derived from HSE06, and from the study of self-trapping (r2SCAN, with the carrier's self-interaction removed), with any spin-orbit correction predicts that NaAlO2 (Cm) has a theoretical bandgap with any SOC correction, minus the depth of the hole polaron level of 2.28 eV.
DFT-r2SCAN predicts that V5B6 (Cmmm) has a density of 5.59 g/cm³, an energy relative to competing phases of 4 meV per atom, an E_coh per atom of 6.39 eV per atom and a D(EF) of 0.34 per eV per atom.